Crystal  Space group  Functional  Remark  Result
monoclinic antimony telluroiodide  C2/m, no. 12  r2SCAN+rVV10 shifted to the HSE06 gap  -  refractive index at 589 nm (at 14° from c) 3.68; refractive index at 589 nm (at 53° from a) 4.40; refractive index at 589 nm (along b) 5.23
orthorhombic Ni₂PtSi  Fmmm, no. 69  r²SCAN  -  resistivity times mean free path along worst axis 49.5 ×10⁻¹⁶ Ω m²
monoclinic F₂Li₅O₈P₂V  P2₁/c, no. 14  r2SCAN+U shifted to the HSE06 gap  -  refractive index at 589 nm (at 35° from a) 1.62; refractive index at 589 nm (along b) 1.63; refractive index at 589 nm (at 35° from c) 1.64
rhombohedral Cs₄CuKSb₂  R3̄m, no. 166  r2SCAN+rVV10  -  field gradient Vzz (K) -0.072 ×10²¹ V/m²; field gradient's asymmetry (K) 0.00; quadrupole coupling size (K) 0.105 MHz; highest NQR line (K) 0.053 MHz; field gradient Vzz (Cu) -8.52 ×10²¹ V/m²; field gradient's asymmetry (Cu) 0.00
monoclinic Cl₆CsRb₂Tl₃  C2/m, no. 12  r2SCAN+rVV10  -  nearest neighbours (Tl–Cl) 3.11 Å; nearest neighbours (Rb–Cl) 3.24 Å; nearest neighbours (Cs–Cl) 3.36 Å
orthorhombic C₂MnY  Amm2, no. 38  r²SCAN  metallic, and in good metals electrons carry most of the heat  bulk over shear modulus 1.42; longitudinal sound speed 7.09 km/s; transverse sound speed 4.27 km/s; mean sound speed 4.72 km/s; Debye temperature 601 K; minimum lattice thermal conductivity 1.6 W/(m K)
orthorhombic B₂Nb₂Ru₅Y  Cmmm, no. 65  r²SCAN  -  nearest neighbours (Ru–B) 2.21 Å; nearest neighbours (Nb–Ru) 2.67 Å; nearest neighbours (Nb–B) 2.72 Å; nearest neighbours (Y–B) 2.75 Å
SrEuAg2Sb2  P-3m1  r2SCAN+rVV10  -  quadrupole coupling size (Eu) 25.6 MHz; highest NQR line (Eu) 7.68 MHz; field gradient Vzz (Ag) 14.9 ×10²¹ V/m²; field gradient's asymmetry (Ag) 0.00; field gradient Vzz (Sb) -13.5 ×10²¹ V/m²; field gradient's asymmetry (Sb) 0.00